Simulation summary

B3 beryllium selenide, platinum on the beryllium site (PtBe), 1/27 substitution by mBEEF → total spin magnetic moment of the cell 1.999 μB, largest local magnetic moment (spin contribution) 0.815 μB
4H-plumbous iodide, bismuth on the lead site (BiPb), doped with 12.5% bismuth by rev-vdW-DF2 (remark: doubtful: the moment doesn't fit the electron count, so bands are partly filled on this k-mesh) → total spin magnetic moment of the cell 0.557 μB, largest local magnetic moment (spin contribution) 0.168 μB
Pt3CoZr2Si4 [P-4m2, No. 115], neutral silicon-site vacancy (VSi) (site 2 of 3), supercell of 40 atoms by PBEsol (remark: doubtful) → total spin magnetic moment of the cell 0.000 μB
GaS [R-3m], Ge substituting for Ga, 1 in 14 by r2SCAN+rVV10 → total spin magnetic moment of the cell 1 μB, largest local magnetic moment (spin contribution) 0.168 μB
ordered Mg0.2Cd0.8Se0.2Te0.8 [Cm, No. 8], neutral interstitial hydrogen atom (H_i), supercell of 30 atoms by AK13 → total spin magnetic moment of the cell 1 μB, largest local magnetic moment (spin contribution) 0.276 μB
GeSi2 [P6_3/mmc, No. 194], phosphorus on the silicon site (PSi) (next to 4 Si), 1/24 substitution by TASK (remark: doubtful) → total spin magnetic moment of the cell 0.125 μB, largest local magnetic moment (spin contribution) 0.009 μB
Li3RhH4 [Cmcm], neutral H vacancy (site 2 of 2), 48-atom cell by vdW-DF → total spin magnetic moment of the cell 1 μB, largest local magnetic moment (spin contribution) 0.451 μB
VNb4O12 [P1], Mo substituting for Nb (site 2 of 4), 1 in 8 by r2SCAN (remark: doubtful: the cell isn't fully relaxed) → total spin magnetic moment of the cell 3 μB, largest local magnetic moment (spin contribution) 1.191 μB